First-principles data

tetragonal InPdLaO₄ (#107) by DFT (PBE) -> ΔH_f -1.73 eV/atom
orthorhombic Sn₄NiEr (#65) by DFT (PBE) -> ΔH_f -0.33 eV/atom
monoclinic TaScO₄ (#7) by r2SCAN+rVV10 -> ΔH_f -3.52 eV/atom
orthorhombic Ni₄TlNa₃F₁₂ (#38) by PBE+U -> ΔH_f -2.50 eV/atom
tetragonal ordered PbGe₀.₅Si₀.₅O₄ (#82) by AM05 (remark: doubtful: it includes the strain energy of another functional's geometry) -> ΔH_f -1.47 eV/atom
Ba2Bi2Se5 (P-3m1) by PET-OMat-S (machine-learned potential) (remark: doubtful: it includes the strain energy of another functional's geometry) -> ΔH_f -1.06 eV/atom
rhombohedral Ge₅Si₉ (#160) by DFT (r2SCAN) (remark: doubtful: it includes the strain energy of another functional's geometry) -> ΔH_f 0.02 eV/atom
monoclinic Ta₂ZrPbSe₈ (#8) by DFT (PBE) -> ΔH_f -0.66 eV/atom